Simulation summary

PBEsol run on Hf5In3, thin (110)-oriented layer, thickness ≈ 11 Å, indexed as {100} in the underlying cubic cell, Mg substituted for the outermost In finished: vacuum work function = 3.9 eV
N12 run on rhombohedral Ni6ZnGa8 (R-3), (0001) facet, t_film = 9.7 Å finished: vacuum work function = 4.1 eV
BEEF-vdW run on monoclinic Hf2NiGeSi (C2/m), (010) facet, t_film = 7.7 Å finished: vacuum work function = 4.5 eV
optPBE-vdW run on tetragonal BaCa2Mg (P4mm), (110) facet, t_film = 5.8 Å finished: vacuum work function = 2.8 eV